## Ag1 S1 Se2 Sr1 Y1 (space group Cmcm), (110) facet, 11.8-Å-thick slab
PET-OMat-S+D3(BJ) (machine-learned potential) results
E_surf: 0.9 J/m^2

## boron monoselenide (BSe) (space group Fmm2), two-dimensional (2D) nanosheet, number of layers: 1
v2-sregTM results
hole effective mass (harmonic mean over directions): 0.222 mₑ

## SrTeF6 (space group C2/m), (010) surface, 9.5 Å film
LDA results
E_vac − E_VBM: 6.5 eV

## ordered Ta1.5Nb2.5N3 (space group Amm2)
r2SCAN results
DOS near E_F (about ±0.4 eV): 0.349 states/eV per atom
Voigt–Reuss–Hill shear modulus: 144.0 GPa
isotropic Young's modulus in the Voigt–Reuss–Hill (VRH) scheme: 373.6 GPa
highest phonon frequency at q = 0 for the cell used in the calculation: 616.9 1/cm
energy relative to the composition-weighted average of Nb4N3 and Ta4N3 in their I4/mmm forms: 4.351 meV per atom
Poisson's ratio ν_H in the Hill approximation: 0.298

## Cu8 Sn1 (space group I4/mmm), (001) facet, 7.4-Å-thick slab
WC results
remark: doubtful: the k-mesh, or the interpolation on it, may be too coarse
DOS near E_F (about ±0.2 eV): 0.228 states/eV per atom

## Fe4 Pd3 Pt2 (space group Imm2)
HISS results
remark: doubtful: the cells may be in different spin or electronic states, so their differences needn't come from the stated change
DOS near E_F (about ±0.4 eV): 0.262 states/eV per atom
near-E_F spin polarization: -17.66 %

## ordered Zr2Ge0.5Si0.5 (space group P4/mcc), (101) facet, 4.1-Å-thick slab
HSE06 results
vacuum work function: 3.5 eV

## Ni1 O4 Zn2 (space group Imma), Cd substitutional on Zn (6-fold site), 1 out of 8
PBEsol results
DOS near E_F (about ±0.4 eV): 0.398 states/eV per atom
near-E_F spin polarization: 5.21 %
total magnetization of the cell: 0.466 μB
max. atomic spin moment m_s: 0.081 μB

## Mn1 Nb6 Rh1 (space group Pm-3), neutral Mn-on-Nb antisite defect, 32 atoms/cell
PBEsol results
remark: doubtful
DOS near E_F (about ±0.4 eV): 0.942 states/eV per atom
near-E_F spin polarization: 0.90 %
total magnetization of the cell: 1.609 μB
max. atomic spin moment m_s: 1.772 μB

## Ga1 Mg6 Zn1 (space group I4/mmm), Tl substitutional on Ga, 1 out of 5
HSE06 results
remark: doubtful
DOS near E_F (about ±0.4 eV): 0.334 states/eV per atom

## Cd4HgS4Te (space group Imm2), (100) surface, 8.5 Å film
HSE06 results
computed E_gap: 1.6 eV

## YGa3Al2 (space group P-3m1), neutral Y vacancy, 36-atom cell
HISS results
remark: doubtful
DOS near E_F (about ±0.4 eV): 0.326 states/eV per atom

## Al1 Sc2 Zn1 (space group P4/mmm), (110) facet, 4.7-Å-thick slab
r2SCAN results
vacuum work function: 3.6 eV

## Ba1 Ca1 N2 Zn1 (space group I4mm)
SevenNet-0 (machine-learned potential) results
V/N: 20 Å³ per atom

## S4 Sn1 Ti1 (space group P2_1/c), (001) facet, 6.1-Å-thick slab
HSE06 results
remark: doubtful: it includes the strain energy of another functional's geometry
E_surf: -0.3 J/m^2

## Al3 Nb2 Pt1 (space group P6_3/mmc), (10-10) facet, 9.0-Å-thick slab
PET-MAD-S 1.6 (machine-learned potential) results
E_surf: 2.1 J/m^2

## Ca1 S4 Sn2 (space group Ama2)
r2SCAN results
computed largest gap near E_F: 1.761 eV
computed E_gap (HOMO-LUMO): 1.761 eV

## Ga3Al5As8 (space group Cm), neutral Ga interstitial, 64-atom cell
HSE06 results
computed largest gap near E_F: 1.592 eV
computed E_gap (HOMO-LUMO): 0.000 eV

## reidite (zirconium silicate), Ir substitutional on Si, with 12.5% iridium
r2SCAN results
total magnetization of the cell: 0.999 μB
max. atomic spin moment m_s: 0.645 μB

## C2 N4 Si1 (space group Pn-3m), Ag substitutional on Si, 1 out of 4
BLYP results
total magnetization of the cell: 0.935 μB
max. atomic spin moment m_s: 0.101 μB

## AgCo4MnTe8 (space group F-43m)
MACE-MPA-0 (machine-learned potential) results
V/N: 23 Å³ per atom

## ordered Cd0.4Hg0.4Zn0.2S (space group Cm), (010) facet, 4.1-Å-thick slab
r2SCAN results
E_vac − E_VBM: 6.0 eV

## Br4 Cs2 In1 K1 (space group I4/mmm)
PET-OMAD-S (machine-learned potential) results
remark: doubtful: the cell and its end members may not have kept one structure
energy relative to the composition-weighted average of K3InBr4 and Cs3InBr4 in their I4/mmm forms: 23.21 meV per atom

## Ba1 O6 Sr1 W1 Zn1 (space group F-43m), neutral Ba monovacancy, 40-site supercell, all Δμ = 0 relative to the elemental phases
r2SCAN results
defect formation energy: 9.9 eV